Simulation summary

low-density amorphous InGaZnO₄ (4.75 g/cm³), Zn atom (bonded to 3 O at 1.88 to 1.93 Å), defect-free, melt-quenched sample 6 | r2SCAN with semicore states (remark: such values missed their lab check; a learned potential made the glass) | ⁶⁷Zn quadrupole coupling C_Q (eQV_zz/h) 54.1 MHz